Computed values

* Si(100)-(2×1), with one H on each dimer atom, etch step (*Si)2(*SiH)Si(CH3) + H2O(g) → (*Si)2Si(CH3)(OH) + *SiH2 (H2O breaking the Si-Si dimer bond), 1.18 nm² cell: HSE06-D3(BJ)//r2SCAN+rVV10 (remark: not checked against measurements) initial-state adsorption energy Ead (negative for binding) -0.18 eV, product energy minus the sum of the isolated reactant energies -0.58 eV
* amorphous InGaZnO4 with a surface OH concentration of 6.9 per nm², reaction O-SnBr3* + H2O → O-SnBr2(OH)* + HBr (co-reactant's ligand exchange; following O-H* + SnBr4 → O-SnBr3* + HBr; the grafted Sn is bonded to two O of the surface), 1.16 nm² surface cell: RPBE//r2SCAN+rVV10 (remark: not checked against measurements; one patch of a glass that a learned potential made) pre-reaction adsorption energy, negative when bound -0.25 eV, reaction energy from separated reactants to separated products 1.32 eV, reaction energy from separated reactants to separated products, best site found 0.57 eV, reaction energy excluding product desorption (separated reactants to adsorbed products) 1.33 eV, product desorption energy -0.01 eV
* SiO2(101) surface (α-cristobalite) bearing 4.9 OH/nm² as single silanols, reaction O-SiPh(OMe)2* + H2O → O-SiPh(OH)(OMe)* + MeOH (co-reactant's ligand exchange; following O-H* + SiPh(OMe)3 → O-SiPh(OMe)2* + MeOH; the grafted Si is bonded to one O of the surface), 1.63 nm² surface cell: HSE06-D3(BJ)//r2SCAN+rVV10 (remark: not checked against measurements) pre-reaction adsorption energy, negative when bound -0.80 eV, reaction energy from separated reactants to separated products 0.09 eV, reaction energy from separated reactants to separated products, best site found -0.04 eV, reaction energy excluding product desorption (separated reactants to adsorbed products) -0.61 eV, product desorption energy 0.70 eV
* Si0.5Ge0.5(100)-2×1 capped with one F per dimer atom, etch step (*Ge)2(*SiF)GeF + HF(g) → (*Ge)(*SiF)GeF2 + *GeH (HF breaking the Ge-Ge back bond), 1.22 nm² surface cell: r2SCAN+rVV10 (remark: not checked against measurements; one random arrangement of the alloy) binding energy of the reactant on the surface before reaction (negative if bound) -0.58 eV, reaction energy with the separated reactants as the zero of energy 0.02 eV
* bare amorphous HfO2, etch step *HfBr + HBr(g) → *HfBr-Br + H (on 1 O) (HBr splitting its H-Br bond; once the site has reacted with 1 HBr), 1.19 nm² cell: r2SCAN+rVV10 (remark: not checked against measurements; one patch of a glass that a learned potential made) binding energy of the reactant on the surface before reaction (negative if bound) -0.71 eV
* clean InP(001) with the (2×4) mixed-dimer reconstruction, reaction Ga(C2H5)3(g) → Ga(C2H5)2* + C2H5* (dissociative adsorption; Ga(C2H5)2 goes to the P atom and C2H5 to the In atom) at the two atoms of one dimer (bare In and bare P), 2.77 nm² surface cell: HSE06-D3(BJ)//r2SCAN+rVV10 (remark: not checked against measurements) pre-reaction adsorption energy, negative when bound -1.27 eV, reaction energy with the separated reactants as the zero of energy, to the product -1.58 eV
* H-terminated GaN(0001), reaction InCH3(g) + H* → InH(CH3)* (insertion in a surface bond) at a surface Ga atom, 3/4 ML H, 1.05 nm² supercell: RPBE//r2SCAN+rVV10 (remark: not checked against measurements) pre-reaction adsorption energy, negative when bound -1.39 eV
* α-AlF3(01-12) plus one AlF3 unit, ligand transfer F* + HBr → Br* + HF, which hands Br to the added Al atom (originally bonded to 5 F), 1.92 nm² surface cell: r2SCAN+rVV10 (remark: not checked against measurements) binding energy of the reactant on the surface before reaction (negative if bound) -1.01 eV, reaction energy from the separated reactants to the separated products 0.36 eV, E(adsorbed products) − E(separated reactants) 0.09 eV, E_des of the gaseous product 0.26 eV
* bare Ge(100)-p(2×2) buckled-dimer surface, etch step CF4(g) → CF3 (on 1 Ge) + F (on 1 Ge) (CF4 breaking its C-F bond), 1.28 nm² surface cell: RPBE//r2SCAN+rVV10 (remark: not checked against measurements) binding energy of the reactant on the surface before reaction (negative if bound) 0.19 eV, reaction energy with the separated reactants as the zero of energy -0.87 eV
* clean Si(001)-2×1, with one P atom just under the site, reaction SiH3CH3(g) → SiH2CH3* + H* (dissociative adsorption) at the two atoms of one dimer (bare Si and bare Si), 2.36 nm² cell: rev-vdW-DF2//r2SCAN+rVV10 (remark: not checked against measurements) pre-reaction adsorption energy, negative when bound -0.45 eV, reaction energy with the separated reactants as the zero of energy, to the product -2.12 eV
* AlN(10-10), with one F on each top Al and one H on each top N, etch step *AlF + *NH + HF(g) → *AlF-F + *NH-H (HF splitting its H-F bond over AlF and NH), 0.93 nm² cell: rev-vdW-DF2//r2SCAN+rVV10 (remark: not checked against measurements) initial-state adsorption energy Ead (negative for binding) -0.46 eV, product energy minus the sum of the isolated reactant energies 0.99 eV
* Mo(110), with half a layer of O in threefold hollows (2×1), etch step *Mo + *OH + HCl(g) → *Mo-Cl + H2O(g) (HCl turning OH into H2O; once the site has reacted with 1 HCl), 1.12 nm² surface cell: r2SCAN+rVV10 (remark: not checked against measurements) binding energy of the reactant on the surface before reaction (negative if bound) -0.48 eV, reaction energy from the separated reactants to the separated products -0.29 eV, overall reaction energy at the most favorable site found, separated reactants to separated products -0.50 eV, E(adsorbed products) − E(separated reactants) -1.12 eV
* β-Si3N4(0001) bearing 6.0 NH2 groups and 6.0 NH groups per nm², reaction N-H* + SiMe(NMe2)3 → N-SiMe(NMe2)2* + HNMe2 (first ligand exchange), 1.50 nm² surface cell: RPBE//r2SCAN+rVV10 (remark: not checked against measurements) pre-reaction adsorption energy, negative when bound 0.45 eV, reaction energy from separated reactants to separated products 0.48 eV, reaction energy excluding product desorption (separated reactants to adsorbed products) 0.68 eV, product desorption energy -0.20 eV
* adsorbate-free Si(001)-(2×1) with one Ga atom immediately below the reaction site, reaction AsH3(g) → AsH2* + H* (dissociative adsorption) at the two atoms of one dimer (bare Si and bare Si), 2.36 nm² surface cell: r2SCAN+rVV10 (remark: not checked against measurements; the adsorbed state is at another site) pre-reaction adsorption energy, negative when bound -0.99 eV
* a-Al2O3 surface at a coverage of 7.2 F nm⁻², etch step *AlF + HF(g) → *AlF-F + H (on 1 O) (HF splitting its H-F bond), at a site with one Al that starts bonded to F at 1.78, O at 1.80, O at 1.88, O at 1.88 and O at 1.88 Å, 1.11 nm² cell: rev-vdW-DF2//r2SCAN+rVV10 (remark: not checked against measurements; one patch of a glass that a learned potential made; one site of one small amorphous model; the surface is metastable, as it has a lower form) initial-state adsorption energy Ead (negative for binding) -0.92 eV
* fluorinated wurtzite ZnO(10-10) with 11.9 F/nm², ligand transfer F* + HCOOH → HCOO* + HF, which hands HCOO to a top Zn atom (originally bonded to 4 F and 1 O), 1.34 nm² surface cell: HSE06-D3(BJ)//r2SCAN+rVV10 (remark: not checked against measurements; the surface is metastable, as it has a lower form) binding energy of the reactant on the surface before reaction (negative if bound) -1.02 eV, reaction energy from the separated reactants to the separated products -0.17 eV, E(adsorbed products) − E(separated reactants) -0.52 eV, E_des of the gaseous product 0.35 eV
* H-terminated InN(0001), reaction Mg(C5H5)2(g) + H* → MgC5H5* + C5H6(g) (exchange with a surface group; the molecule's C atom bonds to the surface group's H atom, and the rest of the molecule stays on the surface) at a surface In atom, 3/4 ML H, 1.30 nm² supercell: RPBE//r2SCAN+rVV10 (remark: not checked against measurements) pre-reaction adsorption energy, negative when bound 0.11 eV, reaction energy from separated reactants to separated products 0.49 eV, reaction energy excluding product desorption (separated reactants to adsorbed products) 0.64 eV, product desorption energy -0.14 eV
* hydroxylated m-ZrO2(-111), OH_br density = 4.5 nm⁻² (br = bridging), reaction O-H* + Ti(NMe2)4 → O-Ti(NMe2)3* + HNMe2 (first ligand exchange), 1.33 nm² surface cell: rev-vdW-DF2//r2SCAN+rVV10 (remark: not checked against measurements) pre-reaction adsorption energy, negative when bound -1.26 eV, reaction energy from separated reactants to separated products -1.30 eV, reaction energy from separated reactants to separated products, best site found -2.51 eV, reaction energy excluding product desorption (separated reactants to adsorbed products) -1.34 eV, product desorption energy 0.04 eV
* clean copper (111) surface, reaction InMe3 → InMe2* + Me* (dissociative adsorption), 0.88 nm² surface cell: rev-vdW-DF2//r2SCAN+rVV10 (remark: not checked against measurements) pre-reaction adsorption energy, negative when bound -0.80 eV, reaction energy with the separated reactants as the zero of energy, to the product -1.31 eV
* clean MgO(100), etch step *MgBr + HBr(g) → *MgBr-Br + H (on 1 O) (HBr splitting its H-Br bond; once the site has reacted with 1 HBr), 1.41 nm² surface cell: HSE06-D3(BJ)//r2SCAN+rVV10 (remark: not checked against measurements) initial-state adsorption energy Ead (negative for binding) -0.80 eV
* adsorbate-free Si(001)-(2×1), reaction GeH4(g) → GeH3* + H* (dissociative adsorption; GeH3 goes to the C atom and H to the Si atom) at the two atoms of one dimer (bare Si and bare C), 2.36 nm² surface cell: RPBE//r2SCAN+rVV10 (remark: not checked against measurements) pre-reaction adsorption energy, negative when bound 0.04 eV, reaction energy with the separated reactants as the zero of energy, to the product -1.36 eV, E_rxn at the most stable site found (product vs. separated reactants) -1.96 eV
* clean Si0.75Ge0.25(001)-(2×1), coherently strained to the Si lattice constant (−1.0%), reaction AsH3(g) → AsH2* + H* (dissociative adsorption; AsH2 goes to the Si atom and H to the Ge atom) at the two atoms of one dimer (bare Si and bare Ge), 2.36 nm² surface cell: HSE06-D3(BJ)//r2SCAN+rVV10 (remark: not checked against measurements; one random arrangement of the alloy) pre-reaction adsorption energy, negative when bound -1.19 eV, reaction energy with the separated reactants as the zero of energy, to the product -2.12 eV
* bare rutile SnO2(110), ligand transfer O* + SOCl2 → O-SOCl* + Cl*, which hands Cl to a top Sn atom (originally bonded to 5 O), 1.29 nm² cell: HSE06-D3(BJ)//r2SCAN+rVV10 (remark: not checked against measurements; sensitive to the slab's thickness) binding energy of the reactant on the surface before reaction (negative if bound) -1.01 eV, reaction energy with the separated reactants as the zero of energy -3.08 eV